Calculated properties

HSE predicts that MgCd2S2Te [P3m1] has a calculated smallest direct gap of 1.012 eV.
HSE gives Cs2La2SSe3 [P3m1] a calculated smallest direct gap of 3.366 eV.